ωB97M-V/SMD//B3LYP-D4 predicts that the first transition state in the aqueous oxidation of the Si-P bond of Si(OH)3-PH2 (a cluster model of phosphorus-doped silicon) by peracetic acid (3 further explicit waters, etchant at 1 mol/L, multistep oxidation; at this point: P-O forms, O-O breaks and H transfer) has a WBI of the Si–P bond to the leaving group of 0.85, a charge of the central Si in Knizia's intrinsic atomic orbital scheme of 1.67 e and an IAO partial charge of the leaving phosphorus atom of -0.08 e.
ωB97M-V/SMD//B3LYP-D4 predicts that the first intermediate in the aqueous cleavage of the Si-P bond of SiF3-PH2 (a cluster model of phosphorus-doped silicon) by F⁻ (3 further explicit waters, etchant at 1 mol/L, associative path; at this point: adduct) has a WBI of the Si–P bond to the leaving group of 0.89, a charge of the central Si in Knizia's intrinsic atomic orbital scheme of 1.78 e and an IAO partial charge of the leaving phosphorus atom of -0.22 e.